Crystal; Functional; Extra volume due to the impurity atom [Å3]; Post-dopant-removal residual energy [eV]; Residual volume change after dopant removal (absolute value) [Å3]
Sb substituting for Ge in plane 3 (site 1, 4 Ge neighbors) at the a-Ti0.50Ge0.50/Ge interface, sample 1; r2SCAN; 8.93; -9e-05; 0.31
B-doped a-Ti0.50(Si,Ge)0.50/Si0.5Ge0.5 contact (sample 4, dopant on Ge site 6 of the film, next to 7 Ti, 1 Ge and 1 Si); r2SCAN; -0.228; -0.00081; 0.71
As substituting for Si in plane 5 (site 4, 4 Si neighbors) at the a-Ti0.50Si0.50/Si interface, sample 14; r2SCAN; 3.65; 0.00070; 0.18
substitutional antimony impurity at the a-Ti0.50(Si,Ge)0.50-on-Si0.5Ge0.5 contact (sample 7, atomic plane 4, Si site 1, first shell of 3 Ge and 1 Si); r2SCAN; 8.83; 1e-05; 0.065
phosphorus dopant occupying germanium site 20, surrounded by 7 Ti and 1 Si, in the film of an a-Ti0.50(Si,Ge)0.50-on-Si0.5Ge0.5 contact (wide sample 3); r2SCAN; -0.150; 0.0015; 0.16
B substituting for Si in plane 2 (site 2, 4 Si neighbors) at the a-Ti0.50Si0.50/Si interface, sample 10; r2SCAN; -11.5; 0.00046; 0.063
gallium dopant replacing germanium at site 3 of atomic plane 5 (coordinated by 1 Ge and 3 Si) at the interface between Si0.5Ge0.5 and amorphous Ti0.50(Si,Ge)0.50, sample 13; r2SCAN; -3.49; 4e-05; 0.17
S for Si in plane 3 (site 2, with 1 Ge and 3 Si as neighbours) at a contact of amorphous Ti0.33(Si,Ge)0.67 on Si0.5Ge0.5, sample 4; r2SCAN; 11.1; 0.0011; 0.12